the PtNiAgAl₃(112̄0) surface (P3m1, trigonal) (8.6 Å thick film) was studied in LDA (remark: doubtful: it includes the strain energy of another functional's geometry), where its surface energy σ equals 1.49 J/m².